- LiH2I [P21/m]: SevenNet-0+D3(BJ) (machine-learned potential) (remark: doubtful; without LO-TO splitting) highest optical phonon frequency at Γ 4319 cm-1
- MnSe [I-4m2]: HSE calculated band gap Eg 3.1 eV [experiment: MnSe (NaCl type, Fm-3m): band gap = 2.5 eV]
- Al2Co3W [P4/mmm], -1.5% biaxial strain in the (001) plane: r²SCAN ε⊥ (normal to the (001) plane) 1.347 %
- Fe3GaN [Pm-3m]: GGA-PBEsol formation energy -0.3 eV per atom
- Ga4AlSb5 [Imm2]: GGA-PBEsol (remark: without LO-TO splitting) highest optical phonon frequency at Γ 314 cm-1
- LaAuGa6 [P4/mmm], +2% biaxial strain in the (100) plane: r²SCAN (remark: without LO-TO splitting) highest optical phonon frequency at Γ 242 cm-1
- Zn3SeTe2 [Imm2]: MS-B86bl formation energy -0.5 eV per atom
- NbYO4 [P2/c]: r²SCAN hole effective mass (harmonic mean over directions) 1.777 m₀